Simulation summary

When the (100) surface of Co2Pt (C2/m) (11.6 Å film) is calculated with HSEsol, the average DOS within approximately ±0.2 eV of the Fermi level is 0.294 states/eV per atom, the spin polarization P close to the Fermi level is -19.02 % and the maximum site-projected spin moment is 2.333 μB.
We ran hybrid DFT (HSE06) on neutral Mn_{Al} in MnRuFeAl (R3m) (relative to the pure elements, supercell of 32 atoms) (remark: doubtful: it includes the strain energy of another functional's geometry) and found that its defect formation energy is 1.53 eV.
When a (10-10)-oriented surface of Ca3ZnAl3Sn2 (P-62m) (slab thickness = 12.6 Å) is calculated with DFT (LDA), the average DOS within approximately ±0.2 eV of the Fermi level is 0.404 states/eV per atom.
When Tl_{Hg} (2-fold site) in Hg3PI3 (Pm) (substitution level 1/12) is calculated with DFT (PBEsol) (remark: doubtful: the moment doesn't fit the electron count, so bands are partly filled on this k-mesh), the calculated maximum bandgap in the neighbourhood of the Fermi energy is 0.326 eV and the calculated HOMO-LUMO energy gap ΔEHL is 0.000 eV.
When a sheet of InSbTe3 (P2/m) (2 layers) is calculated with rev-vdW-DF2, the calculated electronic band gap is 0.00 eV.
We ran mBJ on BaSrGeAs2 (P21) and found that its harmonic average of the effective mass of holes over crystal directions is 0.927 m_e and its 50th-percentile optical transition energy is 3.411 eV.
When a (001)-oriented surface of KTlCdSnTe4 (I222) (slab thickness = 12.7 Å) is calculated with optB88-vdW (remark: doubtful: it includes the strain energy of another functional's geometry), the E_surf is 0.31 J/m^2.
We ran DFT (r2SCAN) on a neutral Co-on-Au antisite in Sr2CoAuN (P4/mmm) (30-atom cell) (remark: doubtful) and found that its spin polarization P close to the Fermi level is -29.10 %, its total spin magnetic moment of the cell is 3.456 μB and its maximum site-projected spin moment is 1.948 μB.
We ran hybrid DFT (HSE06) on As_{Ge} in LaAuGe (P-6m2) (substitution level 1/12) and found that its average DOS within approximately ±0.4 eV of the Fermi level is 0.430 states/eV per atom.
When a (100)-oriented surface of Y2Pt2Bi (P4/mbm) (slab thickness = 7.9 Å) is calculated with DFT (PBEsol), the E_vac − EF is 3.47 eV.
When a neutral Co vacancy (4-fold site) in La2Co3PtAs4 (P-4m2) (30-atom cell) is calculated with DFT (PBEsol), the mean outward displacement of first-shell atoms from the defect site is 0.095 Å and the largest displacement magnitude among host-lattice atoms is 0.117 Å.
We ran EAM (force field) on Co4Ni3Pd (P-6m2) and found that its Debye temperature (elastic) is 379.3 K.